Computed values

amorphous InGaZnO$_4$, Zn atom (bonded to 4 O; 3.48 Å from the defect) at an O vacancy holding two H (charge 0; as two H on metals; the missing O was bonded to 2 In, 1 Ga and 1 Zn; nearest metals In at 2.1 Å, Zn at 2.2 Å, Ga at 2.3 Å, In at 2.6 Å and Zn at 3.0 Å); HSE06 on r2SCAN geometries (remark: such values missed their lab check; a learned potential made the glass); ⁶⁷Zn NMR quadrupolar coupling parameter C_Q -17.2 MHz